Within r2SCAN, In2O3 (Ia-3) with S on 4.17% of the O sites (1.9×10²¹ cm⁻³) (periodic array of neutral dopants, at the undoped r2SCAN lattice, no spin-orbit coupling) (remark: not checked against measurements) is found to have a calculated E_g (undoped host) of 1.647 eV.

Within HSE06 on r²SCAN geometries, crystalline silicon (Fd-3m) with 7.7×10²⁰ cm⁻³ of cadmium impurities occupying 1.56% of the lattice sites (periodic array of neutral dopants, at the undoped r2SCAN lattice, no spin-orbit coupling) (remark: not checked against measurements) is found to have a calculated E_g (undoped host) of 1.142 eV.

Within HSE06 on r²SCAN geometries, Pb-substituted InGaZnO₄ (R3m, 11.1% of the Ga sublattice, 1.4×10²¹ cm⁻³) (crystal with Ga and Zn in separate layers, periodic array of neutral dopants, at the undoped r2SCAN lattice, no spin-orbit coupling) (remark: not checked against measurements) is found to have a calculated E_g (undoped host) of 2.995 eV and a calculated HOMO–LUMO gap of the doped supercell over the sampled k-points of 0.409 eV.